DFT results

With HSE06, we obtain for PtSeO4 (Cmcm) (at 7.5 GPa) an effective mass of electrons of 0.50 m_0. Calculations on NbReTe4 (No. 59) with rev-vdW-DF2 yield an effective mass of electrons of 0.85 m_0. Calculations on AgMn2SbTe4 (No. 121) with HSE06 (remark: not the ground state) yield an effective mass of electrons of 0.41 m_0. With r²SCAN+D3(BJ)-ATM, we obtain for Lu2ScAlO6 (No. 12) (+1.5% strain applied along the [010] axis) an effective mass of electrons of 0.61 m_0.